First-principles data

Q: What does PBE0@PBE give for cubic double perovskite Ba₂MgWO₆ (-1.5% uniaxial strain along [001])?
A: The calculated smallest direct gap is 5.351 eV.

Q: What does r2SCAN meta-GGA give for cubic LaCoO₃ [No. 221] (at 1.5 GPa)?
A: The net magnetic moment is 0.27 μB per atom.
As measured, LaCoO3 (phase not stated) has a saturation moment per atom of 0.12 μB (10 K, tensile-strained epitaxial film on LSAT(110), magnetization curve).

Task: estimate the DFT (PBEsol) result for Cs₂CdSnCl₆ [No. 123].
Answer: volume 31.1 Å³ per atom

Task: estimate the DFT-LDA result for YSc₂InN₄ [No. 160] (-3.6% biaxial strain in the (0001) plane).
Answer: mean electron effective mass 0.35 electron masses